First-principles data

crystal	symmetry	system	method	remark	result
inward diffusion of Si at the Nb(110) surface	-	1.6 Si atoms/nm², from its most stable site on the surface to that 2.15 to 4.3 Å deep	r²SCAN+rVV10 + harmonic transition-state theory on rescaled rev-vdW-DF2 geometries and vibrations	not checked against measurements; a lower route may have been missed; the saddle leads to a state with a displaced host atom	log₁₀ k (T = 200 °C, k in s⁻¹) -23.8; log₁₀ k (T = 300 °C, k in s⁻¹) -17.5; log₁₀ k (T = 400 °C, k in s⁻¹) -13.0
wurtzite aluminium nitride	-	Al-site W, charge +2, spin 1/2, about Cs symmetry, nucleus: N with 1 W at 1.96 Å and 3 Al at 1.96 Å, 1.96 Å from the atom with the most spin	PBEsol on HSE06 geometries	-	¹⁴N isotropic hyperfine coupling constant -2.59 MHz; axial part b of the ¹⁴N hyperfine interaction (A∥ = a_iso + 2b) 3.17 MHz; quadrupolar coupling constant C_Q for nitrogen-14 -0.73 MHz; spin-up minus spin-down electron count in the atom's Voronoi cell 0.071 electrons
cubic zinc monoselenide	No. 216	sheared along [1-10] on (111), cell otherwise free to relax	r2SCAN meta-GGA	-	strain normal to the shear plane at 21% shear strain -0.2 %; strain normal to the shear plane at 24.5% shear strain -0.4 %; strain normal to the shear plane at 28% shear strain -0.7 %; strain normal to the shear plane at 31.5% shear strain -1.0 %; strain normal to the shear plane at 35% shear strain -1.3 %; strain normal to the shear plane at 38.5% shear strain -1.6 %
hexagonal lanthanum sesquioxide	No. 164	La-site Sn, charge -2, spin 1/2, about C1 symmetry, nucleus: O with 5 La at 2.40 to 2.83 Å, 3.41 Å from the atom with the most spin	HSE06 hybrid DFT	this charge is never the stable one	isotropic ¹⁷O HFCC -8.31 MHz; A_dip(¹⁷O) (A∥ = A_iso + 2A_dip) -2.13 MHz; ¹⁷O NQCC 1.45 MHz; η_Q 0.28; spin-up minus spin-down electron count in the atom's Voronoi cell 0.021 electrons; site-projected net spin of s character (PAW sphere) 0.001 electrons
Si(110) surface with all other surface sites capped by H	-	reaction SiH2Cl2(g) → SiHCl2* + H* (dissociative adsorption) at two top atoms that face each other across a trough (bare Si and bare Si), A = 1.25 nm² per surface cell	HSE06-D3(BJ)//r²SCAN+rVV10	not checked against measurements	precursor-state adsorption energy before reaction (negative = bound) -0.46 eV; E(product) − E(separated reactants) -2.54 eV
LiF(100) slab	-	reaction Li* + F* + CF3COOH(g) → Li(CF3COO)* + HF(g) at a top Li atom (originally bonded to 5 F), surface area of 1.18 nm² per cell	rev-vdW-DF2//r²SCAN+rVV10	not checked against measurements	reaction energy of the ligand's uptake 0.34 eV
N-doped antipolar Pbca ZrO2 (3.12% of anion sites) with charge-compensating vacancies on 1.56% of the O sites	-	lattice-matched to the (111) plane of the polar phase at +2% biaxial strain, in its own lowest-energy orientation, Zr32O61N2 supercell	HSE06 on r²SCAN+rVV10 geometries	not checked against measurements	total energy difference with respect to the Pca2_1 ferroelectric film 2.7 meV per formula unit
bare Re(0001)	-	ordered monolayer of the thiol C8H18S (R-SH → RS* + ½ H2, R = octyl), 5.08 molecules per nm², 1 per cell	r²SCAN+rVV10 on rev-vdW-DF2 geometries	not checked against measurements	average reaction energy per adsorbate (uncoated surface and gas as reference, negative = favourable) -2.64 eV; work function of the bare surface 5.16 eV
a regular Si atom (as a self-trapping site) near the interface of La-doped HfO2/SiO2 on Si(001)	-	2.0 Å into the amorphous SiO2 from interface 4, the lower (001) face of Si against SiO2, at a site bonded to 4 O, Fermi level at the VBM of Si	r2SCAN meta-GGA	one site in one model; not checked against measurements	energy to form charge state 0 from the neutral as-built site 0.00 eV
a-InZnO (In:Zn = 5:1)	-	O atom (bonded to 3 In; 2.88 Å from the defect) at interstitial H (charge -1; as a hydroxyl; nearest metals In at 2.7 Å, In at 2.7 Å, In at 2.9 Å, In at 3.3 Å and In at 3.3 Å)	HSE06 on r²SCAN geometries	such values missed their lab check; a learned potential made the glass; metals trap two of the electrons, and in HSE06 such forms are almost never as stable as charge +1; includes a lasting rearrangement of the glass	oxygen-17 quadrupolar coupling C_Q 3.58 MHz
cubic hafnium(IV) carbide	No. 225	Y diffusion by exchange with a vacancy, on the Hf sublattice, in a pair with one Hf vacancy	r2SCAN meta-GGA	this method missed its lab check; a lower path may be missing	activation energy of diffusion at a fixed vacancy concentration 4.45 eV
P-4m2 Si3Ge with 3.8×10²⁰ Sb atoms/cm³ occupying 1.04% of the Si positions	-	ordered alloy, periodic neutral dopants, site beside 2 Si and 2 Ge, undoped r2SCAN lattice, site symmetry mm2, no SOC	LAK on r²SCAN geometries	not checked against measurements; another form is close in energy, and other methods may prefer it	electron–dopant coupling strength (RMS matrix element × cell volume, Δk = 0.57 Å⁻¹, 0.21 eV from the CB edge) 4 eV Å³